DFT results

Formula	System	Method	Remark	Bader charge of Hf (ground state) [e]	Bader charge of Hf (with the core hole, counting its charge) [e]
bare, unpassivated (001) surface of the monoclinic polymorph of HfO2	surface Hf atom (bonded to 6 O, and to F of the adsorbate; 1.1 Å below the adsorbate-free surface's top heavy atom) beside reacted MoF6 (split into F4Mo (on Hf and O) and 2 × F (on Hf)), coverage = 0.95/nm2	r2SCAN on r2SCAN+rVV10 geometries	the surface is metastable, as it has a lower form; other products may be lower	2.66	2.82